Within a thermal average over PBEsol's bands (fitted to HSE06's), 2H-MoSe$_{2}$ is found to have a m*$_{h}$,cond (HSE06 bands) of 0.933 m_0.
molybdenite (MoS$_{2}$) [P6$_{3}$/mmc, hexagonal] (carriers: holes) was studied in a thermal average over PBEsol's bands (fitted to HSE06's), where its m*$_{h}$,cond (HSE06 bands) equals 0.723 m_0.